First-principles data

PET-MAD-S 1.6 (machine-learned potential) gives Hg5Se4Te (space group R-3m, no. 166) a minimum optical phonon frequency ω_min at the Γ point (imaginary modes negative) of -75.81 cm^-1.
SevenNet-0 (machine-learned potential) predicts that NbO (space group Pm-3m) (+3% biaxial strain in the (110) plane, other dimensions held) has a minimum optical phonon frequency ω_min at the Γ point (imaginary modes negative) of 37.90 cm^-1.
PET-OMAD-S (machine-learned potential) predicts that In3Ga2B2As7 (space group R3m) has a minimum optical phonon frequency ω_min at the Γ point (imaginary modes negative) of 28.25 cm^-1.
PET-MAD-S 1.6+D3(BJ) (machine-learned potential) gives Ga4Al4TeSe7 (space group P3m1, no. 156) (+2% uniaxial strain along [11-20], other dimensions held) a minimum optical phonon frequency ω_min at the Γ point (imaginary modes negative) of 11.45 cm^-1.